Calculated properties

* AlFe₅Ti₄ (space group P4/mmm): HSE (remark: doubtful: it includes the strain energy of another functional's geometry) formation energy 0.0 eV/atom
* In₄AlGaP₃Sb₃ (space group Pmm2): TM formation energy -0.1 eV/atom
* Ni₃FeMn₄Ge₄ (space group Imm2): r²SCAN (remark: doubtful) formation energy -0.2 eV/atom
* GaVO₃ (space group Cmcm): BEEF-vdW (remark: not the ground state; doubtful: it includes the strain energy of another functional's geometry) formation energy -2.0 eV/atom